Calculated properties

Si0.71875Ge0.1875Sn0.09375/Ge0.28125Si0.71875 heterostructure, strained to Ge0.28125Si0.71875 (001); HSE06 + spin-orbit coupling; conduction band lineup (Ge0.28125Si0.71875 measured from Si0.71875Ge0.1875Sn0.09375) 0.0151 eV; valence band lineup (Si0.71875Ge0.1875Sn0.09375 measured from Ge0.28125Si0.71875) 0.270 eV; calculated band gap of Si0.71875Ge0.1875Sn0.09375 0.726 eV; calculated band gap of Ge0.28125Si0.71875 1.01 eV
Mn5Ni8Sn3 [R-3m]; DFT (r2SCAN); bulk modulus 149 GPa
Cr3Si (111) (Pm-3n)/AlN (0001)A (P63mc); r²SCAN+rVV10 (remark: this method failed a lab check: work of separation); interfacial work of separation 4.11 J m⁻²
AlSb0.1875As0.8125/AlAs heterostructure, strained to AlSb0.1875As0.8125 (001); HSE06 + spin-orbit coupling; conduction band lineup (AlAs measured from AlSb0.1875As0.8125) -0.0546 eV; valence band lineup (AlSb0.1875As0.8125 measured from AlAs) 0.250 eV; calculated band gap of AlSb0.1875As0.8125 1.65 eV; calculated band gap of AlAs 1.84 eV
MoSTe on Mo0.75W0.25S2; r²SCAN+rVV10; interfacial binding energy (Eb) 17.9 meV Å⁻²; interlayer separation 3.73 Å; interface dipole potential step -0.113 eV
GaN with an a-Ba0.6Zr0.4O1.4 overlayer; DFT (r2SCAN) (remark: a learned potential made the glass); gate insulator density ρ_ins 5.02 g/cm^3; relative permittivity of the insulating film at optical frequencies 3.52
barium bismuthate (BaBiO3) [Pm-3m]; DFT (r2SCAN); lattice mismatch strain on SrTiO3(001) (best symmetry-preserving match) 10.7 %; MCIA on SrTiO3(001) (mismatch ≤ 2%) 76 Å²; misfit strain for the best simple symmetry-preserving match to SrTiO3(001) 10.66 %; ε_misfit on SrTiO3(001) (best simple lattice match) 10.7 %
Ag (100) (Fm-3m)/Rb2PtCl6 (111) (Fm-3m), fit 2; r²SCAN+rVV10 (remark: this method failed a lab check: work of separation); interfacial work of separation 0.625 J m⁻²
vertical PbI2/MoSe2 heterostructure of monolayers; HSE06 with r²SCAN's spin-orbit shift; calculated band gap of MoSe2 1.79 eV; calculated band gap of PbI2 2.54 eV
Al (110) (Fm-3m)/Ca2Sn (001) (Pnma) contact, fit 3; r²SCAN+rVV10 with HSE06 band edges (remark: this method failed a lab check: a barrier's change between two metals on one substrate); n-type barrier height 0.363 eV; p-type barrier height 0.0163 eV
Al (100) (Fm-3m)/Pd7Se4 (100) (P21212); r²SCAN+rVV10; interfacial work of separation 3.21 J m⁻²; shortest distance across the interface 2.35 Å; contact potential difference Φ(Al) − Φ(Pd7Se4) -0.459 eV
AgGaSe2 (101) (I-42d)/TlSe (100) (I4/mcm) stack; r²SCAN+rVV10 with HSE06 band edges; valence band lineup (AgGaSe2 measured from TlSe) -0.593 eV; conduction band lineup (AgGaSe2 measured from TlSe) 0.273 eV